First-principles data

PBEsol ΔSCF on r²SCAN geometries run on alpha-Al2O3 (R-3c), F on O's site next to a vacancy of Al, charge -2, atom: Al with 5 O at 1.84 to 1.93 Å and 1 F at 2.09 Å, 2.1 Å from the defect (remark: such values missed their lab check, which had only other elements) finished: Al 2p binding energy shift with respect to the pristine bulk = -0.70 eV
HSE06 ΔSCF on r²SCAN geometries run on wurtzite AlN (P63mc), Y on Al's site, charge 0, atom: Al with 4 N at 1.89 to 1.95 Å, 4.9 Å from the defect (remark: such values missed their lab check, which had only other elements) finished: Al 2p binding energy shift with respect to the pristine bulk = 0.25 eV